We ran r2SCAN on monoclinic BaMg3Pb2 [C2/m, no. 12] and found that its volume-normalized absorption cross section of a small nanosphere in water (400–700 nm) is 12 μm²/μm³ and its volume-normalized absorption cross section of a small nanosphere in water (700–1350 nm) is 3.6 μm²/μm³.
When tetragonal USnN [P4/nmm, no. 129] is calculated with r2SCAN, the volume-normalized absorption cross section of a small nanosphere in water (400–700 nm) is 17 μm²/μm³ and the volume-normalized absorption cross section of a small nanosphere in water (700–1350 nm) is 4.8 μm²/μm³.
When orthorhombic BaAg2AuIn [Imm2, no. 44] is calculated with r2SCAN, the volume-normalized absorption cross section of a small nanosphere in water (400–700 nm) is 33 μm²/μm³ and the volume-normalized absorption cross section of a small nanosphere in water (700–1350 nm) is 4.3 μm²/μm³.
When YCoSn3 [I4mm] is calculated with r2SCAN, the volume-normalized absorption cross section of a small nanosphere in water (400–700 nm) is 12 μm²/μm³ and the volume-normalized absorption cross section of a small nanosphere in water (700–1350 nm) is 3.6 μm²/μm³.
We ran r2SCAN on orthorhombic TaMo3 [Immm, no. 71] and found that its volume-normalized absorption cross section of a small nanosphere in water (400–700 nm) is 9.8 μm²/μm³ and its volume-normalized absorption cross section of a small nanosphere in water (700–1350 nm) is 4.0 μm²/μm³.
When Rh2GeBi [Pmc21] is calculated with r2SCAN, the volume-normalized absorption cross section of a small nanosphere in water (400–700 nm) is 13 μm²/μm³ and the volume-normalized absorption cross section of a small nanosphere in water (700–1350 nm) is 3.5 μm²/μm³.
We ran r2SCAN on Ba4YNb3O12 [Im-3m] and found that its volume-normalized absorption cross section of a small nanosphere in water (400–700 nm) is 1.2 μm²/μm³ and its volume-normalized absorption cross section of a small nanosphere in water (700–1350 nm) is 17 μm²/μm³.
When HfPd8Zn2 [C2/m] is calculated with r2SCAN, the volume-normalized absorption cross section of a small nanosphere in water (400–700 nm) is 15 μm²/μm³ and the volume-normalized absorption cross section of a small nanosphere in water (700–1350 nm) is 4.4 μm²/μm³.